1. Nb₅Cu₃ (P4/mmm): PET-OMAD-S (machine-learned potential) bulk modulus B 165 GPa
2. CdTe (P6₄22): SevenNet-l3i5 (machine-learned potential) bulk modulus B 41 GPa [experiment: CdTe (zincblende, F-43m): bulk modulus = 42.4 GPa]
3. GaB₄As₃P₂ (R3m): PET-OMat-S (machine-learned potential) bulk modulus B 115 GPa
4. Cd₃CaO₄ (Cmmm): r²SCAN bulk modulus B 139 GPa
5. ScInTe₂ (R3̄m): GGA-PBEsol bulk modulus B 38 GPa
6. TiMoPd₄ (C2/m): GGA-PBEsol bulk modulus B 222 GPa
7. Mg₂CdZn₂Se₅ (I4̄m2), cell parameters taken from Mg₂CdZn₂S₅: SevenNet-0 (machine-learned potential) bulk modulus B 92 GPa
8. MgCd₂F₆ (P3̄1m), cell parameters taken from MgZn₂F₆: GGA-PBEsol bulk modulus B 175 GPa
9. Nb₂Ir₂GaBi (I4̄2d), cell parameters taken from Nb₂Co₂GaBi: MACE-MPA-0 (machine-learned potential) bulk modulus B 347 GPa
10. HgSnAs₂ (Cm): PET-MAD-S 1.6 (machine-learned potential) bulk modulus B 55 GPa
11. HfZrS3Se (Pm): vdW-DF2 bulk modulus B 31 GPa
12. BaAl2SnO6 (P4/mmm): SevenNet-0 (machine-learned potential) bulk modulus B 171 GPa
13. fcc Pd: r²SCAN bulk modulus B 185 GPa [experiment: bulk modulus = 180.8 GPa (298 K, isothermal)]
14. Mo₆C₅ (C2/m): r²SCAN bulk modulus B 200 GPa
15. K₄Na₂PBi (P6̄m2): GGA-PBEsol bulk modulus B 16 GPa
16. LiI (P6₃/mmc): PBEsol+D3(BJ) bulk modulus B 28 GPa [experiment: LiI (Fm-3m): bulk modulus = 17.3 GPa (ultrasonic)]
17. La₂FeCuGe₂ (P6̄m2): PET-OMat-S (machine-learned potential) bulk modulus B 68 GPa
18. Ir₃Zn₄ (R3̄m): SevenNet-l3i5 (machine-learned potential) bulk modulus B 181 GPa
19. InO (P4₁2₁2): r²SCAN bulk modulus B 63 GPa
20. Ca₄Au₄AsPBi₂ (P3m1): SevenNet-0 (machine-learned potential) bulk modulus B 45 GPa
21. HfMnSb (P4/nmm): MACE-MPA-0 (machine-learned potential) bulk modulus B 86 GPa
22. C₆H₁₂As₂O₈ (P1̄): rVV10 bulk modulus B 13 GPa
23. CoMo₂Ni₃GeSi₅ (P4mm): MACE-MPA-0 (machine-learned potential) bulk modulus B 157 GPa
24. ordered Hf₀.₂Zr₀.₈Zn (P4/mmm): GGA-PBEsol bulk modulus B 120 GPa
25. Li₇Cu (Fmmm), cell parameters taken from Au₇Cu: HSE bulk modulus B 21 GPa
26. L12 Ni3Fe (Pm-3m): SevenNet-l3i5 (machine-learned potential) bulk modulus B 197 GPa
27. LiPbBr₃ (Pm3̄m): PET-MAD-S 1.6 (machine-learned potential) bulk modulus B 20 GPa
28. MnFe (Cmmm): PET-OMat-S (machine-learned potential) bulk modulus B 161 GPa
29. HgZnTe2 (P63mc): r²SCAN bulk modulus B 44 GPa
30. Co₂IrNi₃Ga₂ (P4̄m2): SevenNet-l3i5 (machine-learned potential) bulk modulus B 186 GPa
31. Zn₃SnPb₂As₃Sb₃ (Cm): r²SCAN bulk modulus B 47 GPa
32. Au7Al (I4/mmm): EAM (force field) bulk modulus B 149 GPa